- hydroxylated β-Ga2O3(010), with 5.8 terminal OH and 5.8 bridging OH per nm², surface O atom (bonded to H and Ga, and to Al of the adsorbate; 0.1 Å below the adsorbate-free surface's top heavy atom; one of 2 alike) beside the adsorbed product of the step O-H* + AlCl3 → O-AlCl2* + HCl, coverage 0.73 per nm²: HSE06 ΔSCF on r2SCAN+rVV10 geometries (remark: its lab check passed, but had no case like this; the product may have lower forms) EB(O 1s) (adsorbate-free surface E_vac = 0, calibrated to one experimental line) 537.62 eV, XPS chemical shift of O 1s from the substrate component 1.86 eV
- O_i near the a-HfO₂/a-In₃GaZn₂O₈ interface, located 5.1 Å inside the amorphous HfO₂ layer from interface 1, coordinated by 2 Hf + 1 O at charge 0 and by 3 Hf at charge -2, Fermi level set to the amorphous In₃GaZn₂O₈ VBM, chemical potential from the O₂ molecule: hybrid DFT (HSE06) (remark: one site in one model; includes a wider rearrangement of the stack; not checked against measurements) E_f (q = -1) 2.10 eV
- Si(100)(2×1) with 0.5 ML NH₂ and 0.5 ML H paired on each dimer, with NH₂ confined to one side of the row, F atom (bonded to Si of the surface; one of 2 alike) of reacted XeF2 (split into Xe (with no bond to the surface) and 2 × F (on Si)), surface concentration Γ = 0.85 nm⁻²: PBEsol ΔSCF on r2SCAN+rVV10 geometries (remark: its lab check passed, but had no case like this; other products may be lower) EB(F 1s) (adsorbate-free surface E_vac = 0, calibrated to one experimental line) 689.81 eV
- MFM capacitor at V = 0 (film: Pca21 ZrO₂ (111), both electrodes: Ru (0001)), 6 cation planes thick, hcp Ru strained to fit the film, abrupt single-domain model, polarization counted from cubic fluorite, with 1/2 O added for each outermost cation at its top interface, polarized toward the top interface: r2SCAN+rVV10 (remark: not checked against measurements; includes any change in the interface's reconstruction) excess-oxygen formation energy at the initially stoichiometric interface (uncorrected, chemical potential set by O₂ at 0 K) -3.33 eV per O added
- pre-reaction complex of the gas-phase protolysis WO₂(CH₃O)Cl + CH₃OH → WO₂(CH₃O)₂ + HCl, multiplicity = 1: ωB97X-D3(BJ) length of the W–Cl bond that is cleaved in the reaction 2.35 angstrom, tungsten-chlorine bond order from Mayer analysis for the bond that the reaction breaks 0.89, length of the H–O bond that is cleaved in the reaction 0.97 angstrom, hydrogen-oxygen bond order from Mayer analysis for the bond that the reaction breaks 0.94, W–O distance (bond formed in the reaction) 2.27 angstrom, Mayer bond order of the W–O bond formed in the reaction 0.34
- ordered Ga₀.₅Al₀.₅Sb [P4̄m2], K-for-Ga substitution (K_Ga), alloy with an ordered atomic arrangement: r2SCAN+rVV10 with HSE06 band edges zero-phonon line (ZPL) for electron capture at q = -1 0.66 eV, reorganization energy for electron capture by the q = -1 defect 0.24 eV, mean energy of the phonons coupled to electron capture by a center of charge -1 12 meV, classical energy barrier to non-radiative electron capture by the defect in charge state -1 0.18 eV, PL band width W(300 K) for electron capture by the -1 state 0.27 eV
- monoclinic HfO₂ [P2₁/c], As interstitial (Asᵢ), charge state +3, free-carrier scattering neglected, directionally averaged: r2SCAN + T-matrix and Boltzmann transport (remark: this method missed its lab check on dopants that give free carriers; the defect's scattering is probably a little low; the host's anharmonic force constants fit less well than usual) n_defect for a 10% reduction in κL at 300 K 2.5e+19 per cm³, n_defect for a 50% reduction in κL at 300 K 4e+20 per cm³
- As dangling bond backed by three Ga, with the As replaced by O, near the HfO₂/GaAs(110) interface, d = 1.1 Å from interface 2 into GaAs, lower GaAs(110)/HfO₂ interface: hybrid DFT (HSE06) (remark: one site in one model) total spin moment in charge state -1 1 μ_B, shortest bond distance from the O atom, to a neighbouring Ga, charge state -1 1.908 angstrom, intrinsic atomic orbital charge, O atom, q = -1 -0.76 e, largest Hirshfeld atomic magnetic moment, on Ga, in charge state -1 0.44 μ_B
- perovskite SrZrO₃ with 1 substitutional Ga_Zr and 1 interstitial H in 8 formula units, lowest-energy configuration found, zero stress, space group P1: HSE06 on r2SCAN+rVV10 geometries (remark: not checked against measurements) calculated bandgap 5.31 eV
- SiC [F-43m], Si on C's site at the Si core of the 90° Shockley partial, Burgers vector 1/6⟨112⟩, line along ⟨110⟩, glide plane (111), core structure: glide set, with the double-period reconstruction, one defect per 12.3 Å of line: HSE06 on r2SCAN geometries (remark: not checked against measurements) most stable charge state at the dislocation core with the Fermi level at mid-gap 0.00 e, most stable charge state in the bulk with the Fermi level at mid-gap 0.00 e, (+2/0) transition level above the bulk valence band maximum for the defect at the dislocation core 1.06 eV, Fermi level above the bulk VBM at which the defect in the bulk changes between charge states +1 and 0 0.32 eV
- six-coordinate site of α-AlF₃(011̄2), reaction AlCl2* + F* → Al vacancy + AlFCl2(g) at a top Al atom (originally bonded to 6 F), 1.92 nm² supercell: RPBE//r2SCAN+rVV10 (remark: not checked against measurements; a state may be metastable) desorption energy of the etching product 2.14 eV
- c-BN, vacancy–H defect pair (V_N–Hᵢ), charge +2, C3v symmetry, atom: the defect's H, with 1 B as neighbours: DFT (r2SCAN) (remark: the H fills the vacancy) Einstein wavenumber ν̃_E in the stiffest direction with the remaining atoms held fixed 1179 cm-1, single-atom vibrational frequency along the axis of intermediate stiffness with all other atoms frozen 1020 cm-1, lowest vibrational wavenumber from the single-atom partial Hessian (all other atoms frozen) 1010 cm-1
- bare rutile SnO2(110), ordered monolayer of the phosphonic acid C11H25O4P (R-PO(OH)2 → RPO3H* + H*, R = 11-hydroxyundecyl, H* on a surface anion): BEEF-vdW on rev-vdW-DF2 geometries (remark: this kind of calculation missed its lab check; sensitive to the slab's thickness; at one density or more, not every molecule is bonded to the surface; at one density or more, a proton has passed between the heads, so the equation gives their average form; at one density or more, protons moved, so the layer isn't quite the equation's product) surface density that minimises the energy per adsorbed molecule (2.33, 3.11 and 4.66 compared) 2.33 molecules/nm²
- ordered Hf₀.₅Zr₀.₅O₂ [Pc], La–W defect pair (La_Hf–W_Hf), ordered alloy, ground-state structure in each charge state: DFT (r2SCAN) (remark: the supercell may bias an open shell's anisotropy; not checked against measurements) formation energy sensitivity to equibiaxial tensile strain in the (001) plane for the defect with charge 0, ∂E_form/∂ε -181 meV/%, ∂E_form/∂ε for [100] uniaxial loading with free lateral relaxation, tensile strain positive, charge 0 -49 meV/%
- hydroxylated (1̄11) face of monoclinic-phase ZrO₂ bearing 4.5 bridging OH groups per square nanometer, C atom (bonded to 2 H, N and C) of intact adsorbed (3-aminopropyl)triethoxysilane, surface concentration Γ = 0.75 nm⁻²: r2SCAN+rVV10 (remark: a bond of the surface opens) shortest C-H bond distance 1.09 angstrom, maximum C–H bond length 1.10 angstrom, length of the C–N bond 1.47 angstrom, r(C-C) 1.52 angstrom, vertical distance above the highest heavy atom of the adsorbate-free surface 1.9 angstrom
- gaseous Ni(dmap), name: (1-dimethylamino-2-propoxo)nickel: G0W0@ωB97X-D3(BJ)//ωB97X-D3(BJ) (remark: not checked against measurements) electron binding energy of occupied level 25, numbered downward from the highest with degenerate levels taken together 16.8 eV, electron binding energy of occupied level 26, numbered downward from the highest with degenerate levels taken together 16.9 eV, electron binding energy of occupied level 27, numbered downward from the highest with degenerate levels taken together 18.4 eV, electron binding energy of occupied level 28, numbered downward from the highest with degenerate levels taken together 20.4 eV, electron binding energy of occupied level 29, numbered downward from the highest with degenerate levels taken together 22.4 eV, electron binding energy of occupied level 30, numbered downward from the highest with degenerate levels taken together 23.6 eV
- Ga-Zn-O in the amorphous phase (Ga:Zn at. ratio 1:5), O atom (bonded to 1 Ga and 3 Zn; 2.97 Å from the defect) at an O vacancy (charge 0; the missing O was bonded to 1 Ga and 2 Zn; nearest metals Ga at 1.5 Å, Zn at 1.5 Å, Zn at 1.8 Å, Ga at 3.1 Å and Zn at 3.2 Å): DFT (r2SCAN) (remark: not checked against measurements; a learned potential made the glass; with the core hole its sign may differ) initial-state contribution to the O 1s binding energy shift from the average over O atoms in the defect-free film 0.46 eV, initial-state oxygen 1s core-electron binding energy minus that of the same atom without the defect 0.14 eV
- wurtzite BeO [P6₃mc], B-for-O substitution (B_O), -3 charge state, 1 × 10²⁰ defects per cm³, at 300 K within the relaxation time approximation, excluding scattering by free carriers: r2SCAN + T-matrix and Boltzmann transport (remark: this method missed its lab check on dopants that give free carriers; the defect's scattering is probably a little low) vibrational frequency below which modes carry 50% of the phonon heat flux 5.7 THz, mean free path below which phonons carry 50% of the heat 80 nm
- HfN [Fm3̄m], free-standing (111) nanofilm (thickness 1.17 nm), 9 atomic layers thick, Hf-terminated top and bottom, current in the [101̄] direction at 300 K: DFT (r2SCAN) (remark: not checked against measurements; magnetic here, unlike the bulk, perhaps spuriously; functionals differ widely on its moments) ballistic conductance normalised to width 8.57 G₀/nm, ballistic conductance normalised to cross-sectional area 0.567 ×10¹⁵ S/m², ballistic G/A as a fraction of the bulk value 0.491, conductivity normalised by its bulk value at the same constant τ 0.181, percentage of ballistic conductance carried by majority-spin electrons 46 %
- V_O defect in the interface region of Al₂SiO₅ on GaN(0001), 1.1 Å into the amorphous Al2SiO5 from interface 2, the N face, (000-1), of GaN against Al2SiO5, total charge 0, reaction: among the atoms of the O vacancy + H2, a step that breaks Al-Si and H-H and forms Al-H, Al-H, Al-H, O-Si and Si-H: RPBE (remark: one path at one site in one model; a more direct path may be much lower; not checked against measurements) forward reaction barrier 1.68 eV, activation energy for the reverse reaction, Ea,r 1.76 eV
- In-Ga-O in the amorphous phase (In:Ga at. ratio 1:5), O atom (of a hydroxyl; neighbours Ga at 1.91 Å (which has 4 O), Ga at 1.95 Å (5 O); H at 0.992 Å; 0.99 Å from the defect) at interstitial H (charge +1; as a hydroxyl; nearest metals Ga at 2.3 Å, Ga at 2.5 Å, Ga at 2.6 Å, Ga at 2.7 Å and Ga at 2.9 Å), 1 eV broadening, energies calibrated against the measured ZnO peak: r2SCAN with a full core hole (remark: not checked against measurements; a learned potential made the glass) O K-edge absorption cross section at the 1st of 3 peaks 1.27 Mb, X-ray absorption cross-section σ at the 2nd of 3 O K-edge peaks 1.05 Mb, O K-edge NEXAFS cross section at the 3rd of 3 maxima 0.95 Mb
- rhodium acetylacetonate Rh(acac)3 on rhodium (211) precovered with boron at 11.2 atoms/nm², 1.78 nm² cell, acac: acetylacetonate: rev-vdW-DF2 (remark: this method missed its lab check on clean surfaces; the surface itself rearranges) binding energy to the surface (negative if bound) -2.64 eV
- amorphous In-Ga-Zn oxide (In:Ga:Zn = 5:1:6), O atom (bonded to 3 In and 1 Zn; 3.68 Å from the defect) at an O vacancy (charge 0; the missing O was bonded to 3 In; nearest metals In at 1.5 Å, In at 2.2 Å, In at 2.6 Å, In at 3.5 Å and Zn at 3.5 Å): LAK on r2SCAN geometries (remark: such values missed their lab check; a learned potential made the glass; includes a lasting rearrangement of the glass) ¹⁷O quadrupolar coupling constant C_Q 3.14 MHz
- Mo(110) with no preadsorbed species, gain peak (mostly the antisymmetric C-H stretch of CH3 bonded to Si) in the infrared difference spectrum (after less before, reacting groups only, field normal to the surface, 20 cm-1 line width) of the step SiHMe3 → SiMe3* + H*, 1.1 nm² surface cell: r2SCAN+rVV10 (remark: not checked against measurements; the product may have lower forms) IR intensity gain per cell, expressed as a single line of equal peak height 2.8 km/mol